According to PBEsol, the neutral Cu_Hf defect in CuFeHf2 in Fm-3m, No. 225 (32-atom host supercell) has a density of states N(E) averaged over approximately E_F ± 0.4 eV of 0.723 states/eV per atom, a spin polarisation near the Fermi level of 4.10 %, a net spin magnetization integrated over the cell of 1.137 μ_B and a maximum site-projected spin moment of 0.339 μ_B. At the vdW-DF2 level, the neutral V_Zn defect (5-fold site) in CaSn2Zn2 in P4/nmm, No. 129 (30-atom host supercell, chemical potentials taken from the elemental phases) (remark: doubtful: it includes the strain energy of another functional's geometry) shows a formation energy E_f of -1.1 eV. According to AM05, Cd substituting for Au in AuCu in Pmma (1 in 16) has a density of states N(E) averaged over approximately E_F ± 0.4 eV of 0.288 states/eV per atom. According to PBEsol, Al2Fe3Si in P6_3/mmc, No. 194 has an elastic modulus C13 of 100.3 GPa, an elastic modulus C33 of 384.2 GPa, an elastic modulus C44 of 70.04 GPa, a maximum site-projected spin moment of 1.466 μ_B, a Poisson's ratio (Hill) of 0.285 and a longitudinal sound velocity v_l (polycrystalline) of 7.399 km s⁻¹.